{"formula": "Sr2AuCu3Sn4", "sg": "P-4m2", "case": "neutral Sn vacancy (site 1 of 3), 30-atom cell, from the pure elements", "xc": "optB88-vdW", "remark": "doubtful: it includes the strain energy of another functional's geometry", "formation enthalpy [eV]": 1.14}
{"formula": "SnGa₂In₂O₈", "sg": "C2/m, #12", "case": "point defect Sn_In×, 39-atom supercell, referenced to the pure elements", "xc": "MACE-MPA-0 (machine-learned potential)", "remark": "doubtful: it relaxed to a cell whose proportions differ from the given one's by over 8%", "formation enthalpy [eV]": -0.06}